CsAgPSe₃ (P2₁/c, no. 14), neutral lithium interstitial defect, supercell of 24 atoms by r2SCAN → largest shift of a host atom 1.609 Å
InAl₅P₂As₄ (P1, no. 1), neutral indium-on-aluminum antisite (site 4 of 5), 24-atom cell, μ_i = μ_i(pure element) by HSE06 (remark: doubtful: it includes the strain energy of another functional's geometry) → defect formation energy 0.7 eV
BaSr4Ca4 (I4/mmm) by r2SCAN → density of states within about 0.4 eV of the Fermi level 1.202 states/eV per atom
Mg₄ScSe₅ (I4/mmm, no. 139) by PET-MAD-S 1.6 (machine-learned potential) → energy of formation -1.5 eV/atom
HfZrTa₄Al₂C₈ (P1, no. 1) by PBEsol → volume 11 Å³/atom
ZrPd₁₄Au (P4/mmm, no. 123), neutral carbon interstitial defect, supercell of 32 atoms by r2SCAN+SOC → density of states within about 0.4 eV of the Fermi level 0.882 states/eV per atom
(101̄0)-oriented CaCuBi surface (P6₃mc, no. 186), 15.9-Å-thick slab by HSE06 → ionization energy 4.1 eV
N₂S₃Cl₂, two-dimensional crystal by LDA (remark: doubtful) → ionization energy 6.4 eV